{"formula": "luzonite Ga3AlAs4", "sg": "P-43m", "case": "interstitial Ti, an ordered alloy", "xc": "DFT-r2SCAN", "nearest-neighbour Ti–Ga distance, charge state +2 [angstrom]": 2.65, "nearest-neighbour Ti–Ga distance, charge state +1 [angstrom]": 2.61}